hydroxyl-covered monoclinic ZrO2(-111) with a bridging OH density of 4.5 × 10¹⁴ cm⁻², surface Zr atom (bonded to 6 O, and to O of the adsorbate; 1.3 Å below the adsorbate-free surface's top heavy atom) beside reacted SOCl2 (split into OS (on O and Zr), HCl (with H from the slab, on Zr) and Cl (on Zr)), coverage 0.75 per nm² by PBEsol ΔSCF on r²SCAN+rVV10 geometries (remark: its lab check passed, but had no case like this; its calibration, in a metal, may not carry over; other products may be lower; less sure for a transition metal in a compound) -> core-level Zr 3d5/2 binding energy (from the vacuum level of the adsorbate-free surface, calibrated to one measured line) 186.11 eV